Computed values

Crystal & Symmetry & System & Method & Remark & Result \\
\hline
β-gallium oxide & C2/m & Br on the O site (BrO), at the O site with 3 Ga neighbors (average distance 1.91 Å), spin moment 1 μB in the +2 charge state and 0 μB in the +1 charge state & DD-r2SCAN + one-dimensional multiphonon theory with HSE06 coupling & one charge is never the lowest (negative U); the host also self-traps holes; from an extrapolated curve; the repulsion is overstated; such values missed their lab check badly, and real capture can be far faster & direct multiphonon capture cross-section at 300 K (hole capture at charge +1) 2e-19 cm² \\
4H-SiC & P63mc & Mg on Si's site next to P on C's site, on the quasi-cubic site of C and the quasi-cubic site of Si, net spin 2 μB at charge +1 and 1 μB at charge 0 & DD-r2SCAN + one-dimensional multiphonon theory with HSE06 coupling & the spin is unsure; from an extrapolated curve; such values missed their lab check badly, and real capture can be far faster & direct multiphonon capture cross-section at 300 K (hole capture at charge 0) 1e-14 cm² \\
monoclinic hafnium oxide & - & N–Ta defect pair (NO–TaHf), on O bonded to 4 Hf at 2.20 Å on average, magnetization 1 μB per cell at charge +1 and 0 μB per cell at charge 0, not the lowest-energy form at charge +1 & DD-r2SCAN + one-dimensional multiphonon theory with HSE06 coupling & one charge is never the lowest (negative U); the host also self-traps holes; other routes probably dominate; such values missed their lab check badly, and real capture can be far faster & direct multiphonon capture cross-section at 300 K (hole capture at charge 0) 1.2e-18 cm² \\
corundum (alumina) & - & Mo on the Al site (MoAl), μ_tot(q = -2) = 1 μB, μ_tot(q = -3) = 0 μB & HISS + one-dimensional multiphonon theory with HSE06 coupling & depends on where the coupling is taken; such values missed their lab check badly, and real capture can be far faster & direct multiphonon capture cross-section at 300 K (electron capture at charge -2) 2e-22 cm² \\